First-principles data

r2SCAN+rVV10 with HSE06 band edges run on La₄Bi₂S₉ in Pnma, No. 62 finished: p-type pinning energy E_pin(p) − E_VBM = 0.22 eV, n-type doping limit below the CBM = -0.05 eV
r2SCAN with HSE06 band edges run on BaAg2S2 in P-3m1, interstitial H finished: transition level (+/−) above Ev = 1.48 eV, transition level (+/−) below Ec = 0.49 eV
r²SCAN run on Y₂O₃, interstitial sulfur (Sᵢ) diffusion, bixbyite, +2 charge state (remark: this method missed its lab check) finished: migration energy Em for 3D transport = 1.25 eV
r²SCAN run on wolframite-type InVO4 in P2/c, (010) surface, ending in 2 O over In finished: specific surface energy = 0.70 J/m²
r²SCAN run on MgPd₅Te (100) surface in P4/mmm, No. 123, top layer a half layer of MgPd₂, then Pd₃Te finished: shift of the outer Mg atoms toward the vacuum, relative to the slab midplane = -0.20 angstrom, shift of the outer Pd atoms toward the vacuum, relative to the slab midplane = -0.11 angstrom
r²SCAN run on W₂MoCoB₃ (100) surface in Cmcm, No. 63, top layer W₂MoCoB₃, then W₂MoCoB₃ finished: WF = 4.54 eV
r²SCAN run on Cr5Ge3 in I4/mcm, dilute In solute (remark: it replaces Ge) finished: dissolution enthalpy under solute-saturated conditions = 0.65 eV, volume difference relative to the pure host = 11.0 Å³ per solute atom
r2SCAN with HSE06 band edges run on Mg₆SnO₈ in Fm3̄m, No. 225, point defect V_O, Wyck. 24e, frac. coords [0.24, 0, 0] (remark: further charges may be stable; The perfect crystal gains by a distortion that a defect or a carrier set off in another calculation, so it is probably unstable at 0 K, and these numbers are for the undistorted form) finished: no-phonon line energy for hole trapping by the defect in charge state 0 = 2.84 eV, reorganisation energy λ for hole capture by a centre of charge 0 = 1.17 eV, mean phonon energy Eph for capture of a hole by the 0 charge state = 58 meV, lower-bound estimate of the Huang–Rhys parameter S for hole trapping in charge state 0 = 20.2, classical nonradiative hole-trapping barrier (defect charge 0 before capture) = 0.59 eV, peak photon energy emitted if hole capture by the 0 charge state is radiative = 1.67 eV
r²SCAN run on Ba₂Mn₃As₂O₂ (112) surface in I4/mmm, No. 139, top layer a half layer of Mn, then Ba finished: μ_loc (topmost Mn atoms) = 4.01 μ_B
r²SCAN run on Ni2MnIn in Fm-3m, (110) surface, ending in Ni2MnIn over Ni2MnIn finished: WF = 4.52 eV
HSE06 run on B-Ta₂O₅, point defect Y_Ta (remark: further charges may be stable) finished: full width at half maximum of the emission band at 300 K for electron capture at charge -1 = 0.79 eV
r²SCAN run on Zr₆FeGa₂ (112̄0) surface in P6̄2m, No. 189, top layer Zr, then 2 Zr finished: WF = 3.61 eV
r2SCAN with HSE06 band edges run on Ba₂Nb₂O₇ in Cmc2₁, No. 36, point defect V_Ba, site at 0 0.05 0, multiplicity 4, Wyckoff letter a finished: full width at half maximum of the emission band at 300 K for electron capture at charge +1 = 0.78 eV
r2SCAN+rVV10 run on Ti(S₁₋ₓSeₓ)₂ (x = 0.257) in P3̄m1, No. 164, random solid solution finished: avg. NN spacing (Ti–S) = 2.42 angstrom, avg. NN spacing (Ti–Se) = 2.55 angstrom
r2SCAN+rVV10 run on Pt₂Te₃ in R3̄m, No. 166, isolated Mn impurity (remark: it replaces Pt; with a chemical potential of -0.31 eV for the replaced atom) finished: enthalpy of solution from the pure element = -0.07 eV
r2SCAN+rVV10 with HSE06 band edges run on C₁₇H₁₅N₃O₄S in P1̄, No. 2, point defect F_O, chemical potentials from equilibrium with the compound's decomposition products, position 2i, (x, y, z) = (0.48, 0.56, 0.74) finished: defect formation energy at the valence band maximum (q = +1) = 1.05 eV, defect formation energy at the valence band maximum (q = 0) = 1.50 eV, defect formation energy at the valence band maximum (q = -1) = 3.96 eV